With PET-OMat-S (machine-learned potential), we obtain for GaAlBAs3 [No. 156] (at a pressure of 5 GPa) a mean phonon thermal conductivity κph at a temperature of 300 K of 22.83 W/mK, a basal-plane (⊥ c) lattice thermal conductivity at T = 300 K of 26.62 W/mK, a c-axis component of the lattice thermal conductivity tensor at 300 K of 15.26 W/mK and a κl,avg (300 K, no isotope scattering) of 23.16 W/mK.
With PET-OMat-S+D3(BJ) (machine-learned potential), we obtain for Sr2SSe [No. 166] a mean phonon thermal conductivity κph at a temperature of 300 K of 7.651 W/mK, a basal-plane (⊥ c) lattice thermal conductivity at T = 300 K of 7.389 W/mK, a c-axis component of the lattice thermal conductivity tensor at 300 K of 8.175 W/mK and a κl,avg (300 K, no isotope scattering) of 7.819 W/mK.